First-principles data

With PBEsol, we obtain for the band of the antisymmetric Hf-Cl stretch of Cl bonded to Hf (mixed with the skeletal bend at In bonded to six O; the higher in wavenumber of 2 such; one mode per cell) at the reacting site after the step O-H* + HfCl4 → O-HfCl3* + HCl on hydroxylated bixbyite In₂O₃(111) slab carrying 3.4 bridge-bonded OH per nm² (supercell cross-section 1.8 nm²) (remark: such values missed their lab check in r2SCAN+rVV10; the product may have lower forms; less sure, as it couples to atoms that were held) a harmonic wavenumber of 372 cm-1. With r2SCAN + a Boltzmann size-effect model, we obtain for theta-Ga₂Cu ((110) single crystal, transport along [11̄0], fully diffuse surface scattering (p = 0)) (remark: not checked against measurements; its bulk resistivity comes from a calculation that missed its lab check) a square-wire resistivity at 295 K (5 nm wide) of 25.7 μΩ cm, a square-wire resistivity at 295 K (10 nm wide) of 15.8 μΩ cm and a square-wire resistivity at 295 K (20 nm wide) of 10.8 μΩ cm. With r2SCAN on HSE06 geometries, we obtain for interstitial H in α-quartz GeO2 (P3121) (charge 0, spin 1/2, about C1 symmetry, nucleus: O with 2 Ge at 1.74 to 1.82 Å, 1.82 Å from the atom with the most spin) (remark: this charge is never the stable one) a net spin on the atom (in its Voronoi cell) of 0.162 electrons. With B2GP-PLYP-D3(BJ)//ωB97X-D3(BJ), we obtain for the gas-phase reaction e + W(CO)₃(PH₃) → CO⁺ + W(CO)₂(PH₃) + 2e (remark: not checked against measurements) a thermochemical threshold energy at 0 K of 16.46 eV. Calculations on the gas-phase dissociative ionization e⁻ + SnH2(tBu) → SnH(tBu)⁺ + H + 2 e⁻ with r2SCAN-D4//ωB97X-D3(BJ) (remark: not checked against measurements) yield a thermochemical threshold energy at 0 K of 9.36 eV. With HSE06, we obtain for the V_Si–Ge_Si complex in c-silicon (charge +1, spin 1/2, about Cs symmetry, nucleus: Si with 3 Si at 2.34 to 2.37 Å and 1 Ge at 2.40 Å, 5.99 Å from the atom with the most spin) (remark: sensitive to the k-mesh; the isotropic part lacks core polarization) a principal ²⁹Si hyperfine value (smallest in size) of -10.1 MHz, a principal ²⁹Si hyperfine value (middle in size) of -10.5 MHz and a principal ²⁹Si hyperfine value (largest in size) of -21.8 MHz. With r²SCAN, we obtain for an O atom (bonded to 2 Ga and 1 Zn; 3.17 Å from the defect) at interstitial H (charge -1; as H on metal; nearest metals Zn at 1.6 Å, Ga at 1.8 Å, In at 3.1 Å, Ga at 3.2 Å and Ga at 3.2 Å) in amorphous In-Ga-Zn oxide (In:Ga:Zn = 1:2:1) (remark: not checked against measurements; a learned potential made the glass; usually not the lowest form at this charge; without the cell's charged background, about 0.2 eV higher per unit of positive charge; with the core hole its sign may differ) an initial-state O 1s binding-energy shift (relative to its element's mean in the defect-free film) of -0.16 eV and an initial-state O 1s binding-energy shift (relative to the same atom without the defect) of 0.06 eV. With r2SCAN+rVV10, we obtain for a surface O atom (bonded to Si, and to Al of the adsorbate; 2.1 Å below the adsorbate-free surface's top heavy atom) beside reacted AlMe2Cl (split into CH3AlCl (on O) and CH3 (on Si)) on non-crystalline SiO₂ carrying 4.1 fluorine atoms per nm² of surface (coverage = 0.69/nm2) (remark: one small patch, and a learned potential made the glass; the surface is metastable, as it has a lower form; other products may be lower) a bond length O-Si of 1.59 Å and a bond length O-Al (to the adsorbate) of 1.74 Å. With ωB97M-V/SMD//B3LYP-D4, we obtain for the aqueous cleavage of the In-O bond of In(OH)2(H2O)-OZn(OH)(H2O)2 (a cluster model of an oxide of In, Ga, Zn or Sn, such as IGZO or ITO) by H3PO4 (pathway with the entering group first bound to the metal, at 1 M etchant with 3 more explicit waters) (remark: this method missed its lab check; includes the metal's uptake of water; the metal may hold too few waters; forms with a further bridge, which can be much lower, were left out) a Gibbs energy of the reactant complex relative to the separated reactants (25 °C) of -46.2 kJ/mol, a Gibbs energy of the first transition state relative to the separated reactants (In-O forms, 25 °C) of -23.4 kJ/mol, a Gibbs energy of the first intermediate relative to the separated reactants (with the bond whole and a new group other than water on the metal, 25 °C) of -69.2 kJ/mol, a Gibbs energy of the second intermediate relative to the separated reactants (with the bond whole and a new group other than water on the metal, 25 °C) of -53.6 kJ/mol, a Gibbs energy of the third transition state relative to the separated reactants (In-O breaks, 25 °C) of -43.5 kJ/mol and a Gibbs energy of the product complex relative to the separated reactants (25 °C) of -54.3 kJ/mol. With RPBE, we obtain for the point defect Hf_Co in CaF2-type cobalt disilicide (remark: not checked against measurements) a lowest principal value of the elastic dipole (positive if it expands the crystal) of 5.8 eV, a middle principal value of the elastic dipole (positive if it expands the crystal) of 24.4 eV and a highest principal value of the elastic dipole (positive if it expands the crystal) of 24.4 eV. Calculations on the decomposition of surface-bound CHCHCCHO to surface-bound CHCHCCO and hydrogen adatom on Ir(111) with optB88-vdW//rev-vdW-DF2 (remark: not checked against measurements) yield a reaction energy (each species adsorbed separately) of -0.07 eV. Calculations on anatase TiO2 ((112) film at +0.5% biaxial strain, space group C2/c, the ideal anatase cell's axes a ≤ b) with LDA (remark: the same calculation in PBEsol on the r2SCAN+rVV10 structure missed its lab check) yield an optical permittivity along a of 6.90, an optical permittivity along b of 6.90 and an optical permittivity along c of 6.30. With r2SCAN+rVV10, we obtain for the reaction [CH3O]* + Ru(tmm)(CO)3 → [CH3O]Ru(tmm)(CO)2* + CO (Ru(tmm)(CO)3 = tricarbonyl(trimethylenemethane)ruthenium) at a full inhibitor layer of trimethoxy(propyl)silane (bound by Si(nPr)(OMe)3 → SiC5H13O2* + CH3O*; 1.3 per nm²) on bare C54-TiSi2(001) (1.57 nm² cell) (remark: a spectator ligand has slipped on or left its metal; an unconfirmed saddle; the slab has a lower form) a reacting Ru-O distance at the transition state of 2.68 Å and a reacting Ru-C distance at the transition state of 2.86 Å. Calculations on the point defect Au_Ga in CuAu-I AlGaAs₂ (ordered alloy, chemical potentials referenced to the elemental phases) with r2SCAN with HSE06 band edges (remark: not checked against measurements) yield a formation energy with Fermi level in mid gap of 2.25 eV and a most stable charge with Fermi level in mid gap of -1 e. With ωB97M-V/SMD//B3LYP-D4, we obtain for the aqueous Si(GeH₃)F₂-GeH₃ + HF₂⁻ reaction (Si–Ge cleavage, SiGe cluster model) (explicit solvation by 3 further H2O, 1 mol dm⁻³ etchant, by an associative mechanism) (remark: this method missed its lab check) a Gibbs energy of the reactant complex relative to the separated reactants (25 °C) of 20.1 kJ/mol, a Gibbs energy of the first intermediate relative to the separated reactants (adduct, 25 °C) of 1.5 kJ/mol, a Gibbs energy of the second transition state relative to the separated reactants (Si-F forms and H transfer, 25 °C) of 30.1 kJ/mol, a Gibbs energy of the second intermediate relative to the separated reactants (adduct, 25 °C) of 10.6 kJ/mol, a Gibbs energy of the third transition state relative to the separated reactants (Si-Ge breaks, 25 °C) of 32.7 kJ/mol and a Gibbs energy of the third intermediate relative to the separated reactants (with the bond broken and a new group on the center, 25 °C) of -0.5 kJ/mol. With r2SCAN+rVV10//rev-vdW-DF2, we obtain for CHC(C)C adsorbed on Ni(111) (remark: the same calculation in rev-vdW-DF2 missed its lab check) a formation energy (against CH4(g) and H2(g)) of 7.60 eV.